rhombohedral Th3ScPb3Bi intermetallic (space group R3m) was studied in r2SCAN meta-GGA, where its volume equals 32.4 Å³/atom.
Within r2SCAN meta-GGA, hexagonal NiCuSn2 intermetallic (space group P6_3/mmc) (non-spin-polarized) is found to have a volume of 18.4 Å³/atom.
Within PBEsol, quasi-harmonic to first order, CaOs4Sb12 skutterudite is found to have a mean linear thermal expansion at 300 K by PBEsol of 10.1 10⁻⁶/K, a mean linear thermal expansion from 300 to 1000 K by PBEsol of 10.5 10⁻⁶/K, a mean Grüneisen parameter at 300 K by PBEsol of 1.90 and a thermal pressure coefficient at 300 K by PBEsol of 3.24 MPa/K.
Within r2SCAN+rVV10, tetragonal In3SbTe (space group I4_1md) (non-spin-polarized) is found to have an energy of formation of -0.17 eV/atom.
Within r2SCAN+rVV10, tetragonal AsCuHfSi (space group P4/nmm) is found to have an energy of formation of -0.61 eV/atom.
tetragonal NaMnBi intermetallic (space group P4/nmm) was studied in HSE06 hybrid DFT, where its theoretical least direct gap equals 1.11 eV.
cubic LuScPtAu intermetallic (space group F-43m) was studied in r2SCAN meta-GGA, where its net moment equals 0.00 μB/atom.
Cs2Te (space group Pnma) was studied in r2SCAN meta-GGA, where its energy of formation equals -1.24 eV/atom. Experiment gives it a formation enthalpy of -361.42 kJ/mol (solution calorimetry).
monoclinic AgClSb2Se3 (space group P2_1/m) was studied in r2SCAN+rVV10, where its net moment equals 0.00 μB/atom.
Within r2SCAN+rVV10, monoclinic potassium iron selenide (KFeSe2) (space group C2/c) is found to have a density of 3.88 g/cm³, an energy above competing phases of -53 meV/atom and a cohesive energy of 3.72 eV/atom.
Within r2SCAN, of the electrons alone, at long wavelengths, cubic cesium thallium aluminum fluoride (Cs2TlAlF6) (space group Fm-3m) is found to have a refractive index of 1.575 and a birefringence of 0.000.
Within r2SCAN+rVV10, trigonal BH6NaRb2 (space group P3m1) is found to have an energy of formation of -0.32 eV/atom.